First-principles data

Within ωB97M-V//ωB97X-D3(BJ), the gas-phase protolysis SiI(OCH3)3 + HI → SiI2(OCH3)2 + CH3OH (remark: this method missed its lab check on activation energies) is found to have an activation enthalpy at 298 K (from separated reactants, singlet path) of 80.5 kJ/mol.
Within PBE0-D3(BJ)//ωB97X-D3(BJ), the gas-phase ligand exchange TiCpCl3 + AlCl3 → TiCl4 + AlCpCl2 (remark: not checked against measurements; the saddle lies below the separated products) is found to have an activation enthalpy at 298 K (from separated reactants, singlet path) of 73.6 kJ/mol.
the ligand-exchange pathway from Sn(CH₃)₄ + GeH₄ to SnH(CH₃)₃ + GeH₃CH₃ in the gas phase was studied in r2SCAN-D4//ωB97X-D3(BJ) (remark: not checked against measurements), where its activation enthalpy at 298 K (from separated reactants, singlet path) equals 266.3 kJ/mol.
Within PBE0-D3(BJ)//ωB97X-D3(BJ), the gas-phase ligand transfer Nb(N(CH₃)₂)5 + Al(CH₃)₃ -> Nb(N(CH₃)₂)4(CH₃) + Al(N(CH₃)₂)(CH₃)₂ (remark: not checked against measurements; the saddle lies below the separated products) is found to have an activation enthalpy at 298 K (from separated reactants, singlet path) of -20.6 kJ/mol.
Within CCSD(T)//ωB97X-D3(BJ), the homogeneous gas-phase protolytic reaction between TaBr₄F and HF producing TaBr₃F₂ and HBr (remark: the same calculation in ωB97M-V missed its lab check on activation energies; its basis overbinds saddles with such heavy atoms, so the barrier is probably too low) is found to have an activation enthalpy at 298 K (from separated reactants, singlet path) of -2.7 kJ/mol.
Within r2SCAN-D4//ωB97X-D3(BJ), the gas-phase reaction Si(CH₃)₃(N(CH₃)₂) + CH₃CH₂OH → Si(CH₃)₃(OCH₂CH₃) + HN(CH₃)₂ (remark: the same calculation in ωB97M-V missed its lab check on activation energies) is found to have an activation enthalpy at 298 K (from separated reactants, singlet path) of 64.8 kJ/mol.
Within PW6B95-D3(BJ)//ωB97X-D3(BJ), the gas-phase protolysis TaH3Cp2 + HI → TaH2Cp2I + H2 (remark: the same calculation in ωB97M-V missed its lab check on activation energies) is found to have an activation enthalpy at 298 K (from separated reactants, singlet path) of 33.3 kJ/mol.
Within CCSD(T)//ωB97X-D3(BJ), the ligand-exchange pathway from SiCl(CH₃)₃ + GeH₄ to SiH(CH₃)₃ + GeH₃Cl in the gas phase (remark: not checked against measurements; its basis overbinds saddles with such heavy atoms, so the barrier is probably too low) is found to have an activation enthalpy at 298 K (from separated reactants, singlet path) of 217.2 kJ/mol.